crystal  space group  case  functional  near-Fermi-level density of states (DOS, window half-width ≈ 0.4 eV) [states/eV per atom]
monoclinic Ni4YZn8  C2/m  Pt_Ni, 1 in 8  DFT-LDA  0.509